First-principles data

beta-gallium sesquioxide (C2/m, monoclinic), Ge–Fe defect pair (Ge_Ga–Fe_Ga), charge +1, spin 5/2, on the Ga site with 4 O at a mean 1.84 Å and the Ga site with 6 O at a mean 2.00 Å, about C1 symmetry, nucleus: O with 2 Ga at 1.84 Å and 1 Fe at 1.96 Å, 1.96 Å from the atom with the most spin
functional: DFT-HSE06
net p spin on the atom (in its PAW sphere): 0.083 electrons

m-hafnium(IV) oxide, Ca incorporated on the Hf sublattice (Ca_Hf), charge -1, spin 1/2, about C1 symmetry, nucleus: O with 2 Hf at 2.09 to 2.20 Å and 1 Ca at 2.28 Å, with the most spin
functional: DFT-HSE06
remark: this charge is never the stable one
net p spin on the atom (in its PAW sphere): 0.667 electrons